tungsten(321) (space group Im-3m) by r2SCAN meta-GGA => specific surface energy 3.8 J/m²; vs experimental value: W (Im-3m): mean surface energy 2.8 J/m² (solid-vapor surface)
CsHgBi(11-23) (space group P6<sub>3</sub>/mmc) by RPBE (remark: perhaps lowered by a distortion) => specific surface energy 0.1 J/m²
Pd<sub>16</sub>B<sub>3</sub>(20-1) (space group C2/c) by RPBE => specific surface energy 1.2 J/m²
RbCu<sub>2</sub>I<sub>3</sub>(100) (space group Pnma) by r2SCAN meta-GGA => specific surface energy 0.1 J/m²
Sr<sub>5</sub>Rh<sub>14</sub>B<sub>10</sub>(117) (space group Fmmm) by r2SCAN meta-GGA => specific surface energy 1.7 J/m²
Ca<sub>3</sub>Pt<sub>4</sub>Cd<sub>8</sub>(100) (space group Fm-3m) by r2SCAN meta-GGA => specific surface energy 0.9 J/m²
CuAlSnS<sub>4</sub>(001) (space group P4<sub>1</sub>22) by r²SCAN+rVV10 (remark: may be polar) => specific surface energy 0.7 J/m²
C16 Zr2Ni (space group I4/mcm), (111) surface, no spin by r²SCAN+rVV10 => specific surface energy 2.2 J/m²
CuTaS<sub>3</sub>(101) (space group Pnma) by r²SCAN+rVV10 => specific surface energy 0.5 J/m²
Bi<sub>5</sub>CuS<sub>8</sub>(201) (space group C2) by r²SCAN+rVV10 => specific surface energy 0.5 J/m²
Pr<sub>2</sub>AuP<sub>3</sub>(213) (space group Pnma) by r2SCAN meta-GGA => specific surface energy 0.9 J/m²
CuHg<sub>8</sub>Cd<sub>3</sub>Te<sub>12</sub>(01-1) (space group P1) by r²SCAN+rVV10 => specific surface energy 0.3 J/m²
LaCuSb<sub>2</sub>(111) (space group P4/nmm) by r2SCAN meta-GGA => specific surface energy 0.8 J/m²
zinc molybdate(010) (space group C2/m) by r²SCAN+U+rVV10 => specific surface energy 0.5 J/m²
Sn<sub>2</sub>Te<sub>5</sub>(100) (space group C2/m) by r²SCAN+rVV10 => specific surface energy 0.2 J/m²
Ni<sub>15</sub>ZnSi<sub>24</sub>(01-12) (space group P3m1), spin-unpolarized by r2SCAN meta-GGA => specific surface energy 1.7 J/m²